Simulation summary

MgSe$_{3}$Zn$_{2}$ (P$\bar{3}$m1) by MACE-MPA-0 (machine-learned potential) => shear modulus (Hill average) 35.35 GPa, Young's modulus (Hill average) 90.39 GPa, elastic constant C11 117.8 GPa, elastic constant C12 45.49 GPa, elastic constant C13 41.41 GPa, elastic constant C33 119.5 GPa
B$_{4}$ScTi (P6/mmm), 1 + 1 superlattice by PET-OMAD-S (machine-learned potential) => shear modulus (Hill average) 210.9 GPa, Young's modulus (Hill average) 469.3 GPa, elastic constant C11 541.7 GPa, elastic constant C12 39.71 GPa, elastic constant C13 77.70 GPa, elastic constant C33 363.1 GPa
As$_{2}$In$_{5}$P$_{3}$ (C2) by MACE-MPA-0 (machine-learned potential) => shear modulus (Hill average) 25.76 GPa, Young's modulus (Hill average) 68.02 GPa, Poisson's ratio (Hill average) 0.320, Vickers hardness (empirical estimate) 3.889 GPa, longitudinal speed of sound in a polycrystal 4.464 km/s, transverse speed of sound in a polycrystal 2.295 km/s
CsRbZn2P2 (P-3m1) by PET-OMat-S (machine-learned potential) => shear modulus (Hill average) 21.10 GPa, Young's modulus (Hill average) 52.28 GPa, elastic constant C11 93.01 GPa, elastic constant C12 27.01 GPa, elastic constant C13 7.96 GPa, elastic constant C33 49.46 GPa